CaUAs2 (space group R-3m) by r²SCAN+rVV10 → mean atomic volume 25.9 Å^3/atom
CsPbDyI6 (space group P312) by r²SCAN+rVV10 → electric field gradient V_zz at I -15.9 ×10²¹ V/m², EFG asymmetry parameter η at the I site 0.49, absolute value of the nuclear quadrupole coupling constant of iodine 265 MHz, frequency of the uppermost I NQR line 76.1 MHz